Computed values

amorphous InGaZnO₄ (a-InGaZnO₄), O atom (bonded to 2 In and 1 Ga; 2.33 Å from the defect) at an O vacancy holding two H (charge +2; as one H on metal and a hydroxyl; the missing O was bonded to 3 In and 1 Zn; nearest metals In at 1.8 Å, Zn at 2.0 Å, In at 2.4 Å, In at 2.6 Å and Ga at 3.5 Å)
functional: r2SCAN
remark: not checked against measurements; a learned potential made the glass; includes a lasting rearrangement of the glass; without the cell's charged background, about 0.2 eV higher per unit of positive charge; with the core hole its sign may differ
O 1s binding energy shift without final-state effects, relative to the O average in the defect-free film: -0.01 eV
initial-state ΔBE(O 1s) vs. the same atom without the defect: 0.36 eV